According to r2SCAN, Mn2Pt3 in I4/mmm (remark: not the ground state) has a frequency of the lowest Γ-point optical mode (negative values denote imaginary frequencies) of 68.96 cm⁻¹.